methyl-terminated amorphous SiO$_{2}$ with residual OH (2.8 Si-CH$_{3}$ and 1.4 OH per nm²), a model of SiOCH, dicarbonyl(cyclopentadienyl)cobalt adsorbed on a full inhibitor layer of bis(dimethylamino)dimethylsilane (bound by SiMe2(NMe2)2 + H* → SiC4H12N* + C2H7N; 0.7 per nm²), 1.45 nm² supercell; r2SCAN+rVV10 (remark: not checked against measurements; one patch of a glass that a learned potential made; the slab may have a lower form); adsorption energy for molecular (undissociated) adsorption, negative if favorable -0.56 eV
non-crystalline InGaZnO$_{4}$, Zn atom (bonded to 4 O; to 5 O without the defect; 2.38 Å from the defect) at an O vacancy (charge 0; the missing O was bonded to 1 In, 1 Ga and 2 Zn; nearest metals In at 1.7 Å, Ga at 1.7 Å, Zn at 2.4 Å, Zn at 2.8 Å and In at 3.6 Å); LAK on r2SCAN geometries (remark: such values missed their lab check; a learned potential made the glass); ⁶⁷Zn NQCC (C_Q) 25.4 MHz